First-principles data

When Cu2Ta3NbO11 (space group Cc) is calculated with r2SCAN+U, the bulk modulus is 187 GPa.
We ran r²SCAN on K2MgGeO4 (space group Pca2_1) and found that its bulk modulus is 59 GPa.
When FeCrO3 (space group R-3) is calculated with r2SCAN+U, the bulk modulus is 222 GPa.
We ran r²SCAN on Mg2B (space group P-3m1) and found that its bulk modulus is 69 GPa.
We ran r²SCAN on LiSc5Zr3N9 (space group Imm2) and found that its bulk modulus is 215 GPa.
When Fe3NiP10S2 (space group P-1) is calculated with PBEsol, the bulk modulus is 155 GPa.
We ran r²SCAN on SrCd2Sb2 (space group Pnma) and found that its bulk modulus is 39 GPa.
When BeGa2GeN4 (space group I-42m) is calculated with r²SCAN, the bulk modulus is 200 GPa.